| Crystal | Case | Functional | Remark | (-1/-2) charge transition level above the a-InGaZnO4 VBM [eV] |
|---|---|---|---|---|
| an O vacancy with 2 N in place of 2 O beside it near the interface of amorphous SiO2 on amorphous InGaZnO4 (model 2) | 0.4 Å into the amorphous SiO2 from interface 1 | HSE06 hybrid DFT | one site in one model; one charge is only metastable; this method missed its lab check | 2.84 |